Simulation summary

crystal, symmetry, case, theory, remark, result
NbO6PbTi2, R32, -, vdW-DF-C09, -, density of states within about 0.2 eV of the Fermi level 0.600 states/eV per atom; largest spin moment on one atom 0.000 μB
BiLiO3, R-3c, at 2.5 GPa, DFT-r2SCAN, doubtful, hole mass (harmonic mean over directions) 2.387 m_e